DFT-r2SCAN run on amorphous In-Zn oxide (In:Zn = 1:3), 18 In atoms, defect-free, quenched sample 6 (remark: such values missed their lab check, which had only other elements; a learned potential made the glass) finished: average magnitude of the ¹¹⁵In quadrupole coupling constant C_Q over all In atoms = 185 MHz, mean absolute value of C_Q (e²qQ/h) for ¹¹⁵In in the 9 InO5 polyhedra = 159 MHz, mean absolute value of C_Q (e²qQ/h) for ¹¹⁵In in the 8 InO6 polyhedra = 201 MHz
HSE06 on r2SCAN geometries run on amorphous In-Zn-O with In:Zn = 1:5, 12 In atoms, pristine, quenched model 6 (remark: such values missed their lab check, which had only other elements; a learned potential made the glass) finished: average magnitude of the ¹¹⁵In quadrupole coupling constant C_Q over all In atoms = 205 MHz, mean absolute value of C_Q (e²qQ/h) for ¹¹⁵In in the 5 InO5 polyhedra = 196 MHz, mean absolute value of C_Q (e²qQ/h) for ¹¹⁵In in the 6 InO6 polyhedra = 203 MHz